Computed values

amorphous ternary oxide containing indium and gallium in a mole ratio of 3 to 1, O atom (neighbours Ga at 1.81 Å (which has 4 O), Ga at 1.87 Å (5 O), In at 2.20 Å (6 O)), quenched, defect-free, sample ID 5, 1 eV broadening applied, energy calibrant: measured ZnO peak | LAK with a full core hole on r2SCAN geometries (remark: such values missed their lab check; a learned potential made the glass) | O K-edge XANES onset energy at σ = 0.25 Mb: 532.10 eV | intensity-weighted mean energy of the O K-edge absorption (528–548 eV): 538.93 eV | oxygen K-edge absorption peak energy (1st of 3 peaks): 534.3 eV | O K-edge absorption peak energy (2nd of 3 peaks): 537.5 eV | photon energy at the 3rd of 3 O K-edge absorption maxima: 541.4 eV
transition state in the aqueous oxidation of the Si-Ge bond of SiH2(GeH3)-GeH3 (a cluster model of SiGe) by H2O2, no further explicit waters, etchant at 1 mol/L, one-step oxidation; at this point: Si-O forms, Ge-O forms, Si-Ge breaks and O-O breaks | B3LYP-D4/C-PCM | silicon–germanium separation along the bond to the leaving group: 2.414 Å | imaginary frequency magnitude: 146 1/cm | length of the forming Si–O bond: 2.138 Å | angle between the forming bond and the leaving-group bond: 77 degrees
amorphous ternary oxide containing indium and zinc in a mole ratio of 1 to 5, In atom (neighbours O at 2.14, 2.19, 2.23 and 2.42 Å; nearest metal Zn at 3.07 Å; 2.22 Å from the defect) with the most spin in its sphere at an O vacancy holding one H (charge 0; as H on metal; the missing O was bonded to 3 In; nearest metals In at 2.1 Å, In at 2.2 Å, In at 2.8 Å, In at 3.5 Å and Zn at 3.6 Å) | LAK on r2SCAN geometries (remark: a learned potential made the glass; it may ionize in a larger cell; this form is never the stable one in HSE06) | integrated s spin density within the atom's PAW sphere: 0.211 electrons | p-projected spin density integrated over the atomic PAW sphere: 0.084 electrons | d-orbital spin population in the atom's PAW sphere: -0.004 electrons
single F atom adsorbed on free-standing monolayer 2H-WSe2 under −2% biaxial strain | r2SCAN+rVV10 (remark: such values missed their lab check) | (+/0) CTL above the VBM: -0.18 eV | (+/0) CTL below the CBM: 1.95 eV | (+1/0) charge transition level relative to the vacuum level: -5.45 eV | (0/-) CTL above the VBM: 0.50 eV | (0/-) CTL below the CBM: 1.27 eV | (0/-1) charge transition level relative to the vacuum level: -4.77 eV
single Au adatom at a close-packed step of Rh(100) | transition-state theory on PBEsol (remark: the same calculation in r2SCAN+rVV10 missed its lab check on barriers) | terrace diffusion hop rate per path at 25 °C: 17 s⁻¹ | terrace diffusion hop rate per path at 100 °C: 2800 s⁻¹ | terrace diffusion hop rate per path at 250 °C: 970000 s⁻¹ | terrace diffusion hop rate per path at 400 °C: 2.5e+07 s⁻¹
Cu [Fm-3m], cleavage through a sheet of Al on Cu sites in the (111) plane, 6.03 Al per nm² or 1 per 3 primitive cells of the plane, neutral cell, cut between atomic planes 2.06 Å apart, with Al in the crystal before cleaving | DFT-r2SCAN | partial charge on aluminum from Bader analysis: 1.69 e | shortest aluminum-copper distance: 2.527 Å
GaP (F-43m) with Ge on 3.12% of the P sites (7.7×10²⁰ cm⁻³), periodic array of neutral dopants, at the undoped r2SCAN lattice, no spin-orbit coupling | LAK on r2SCAN geometries (remark: the same calculation in HSE06 missed its lab check) | calculated host band gap change from the same number of free holes alone (jellium countercharge, no dopant atoms): 0.021 eV | optical effective mass m*_opt of the dopant-free host with as many holes and a uniform neutralizing background: 0.489 m0 | unscreened plasma frequency ħω_p (undoped host, same hole density, compensating jellium): 1.48 eV
gaseous Zr(OMe)4(SMe2), name: (dimethyl sulfide)tetramethoxozirconium | ωB97X-D3(BJ) | Hirshfeld charge q(Zr): 0.74 e | q_min (Hirshfeld, one OMe ligand): -0.25 e | highest net Hirshfeld charge of any OCH3 ligand: -0.23 e | Hirshfeld charge on the dimethyl sulphide ligand: 0.21 e